Compound, System, Functional, Remark, "E_B(C 1s) (adsorbate-free surface E_vac = 0, calibrated to one experimental line) [eV]"
α-cristobalite-type SiO2(101) with a surface NH2 concentration of 4.9 × 10¹⁸ m⁻², "C atom (in C6H18N3Zr; bonded to 3 H and N; one of 6 alike) of the adsorbed product of the step N-H* + Zr(NMe2)4 → N-Zr(NMe2)3* + HNMe2, coverage 0.61 × 10¹⁴ cm⁻²", HSE06 ΔSCF on r²SCAN+rVV10 geometries, "its lab check passed, but had no case like this; one of several forms of this termination; the surface is metastable, as it has a lower form; the product may have lower forms", 289.76
"bixbyite-phase In2O3(111) after hydroxylation, with 3.4 OH/nm² in bridging positions", "C atom (in C2H6In; bonded to 3 H and In; C-In 2.17 Å) of the adsorbed product of the step O-H* + InMe3 → O-InMe2* + CH4, coverage 0.56 × 10¹⁴ cm⁻²", PBEsol ΔSCF on r²SCAN+rVV10 geometries, "its lab check passed, but had no case like this; the product may have lower forms", 288.43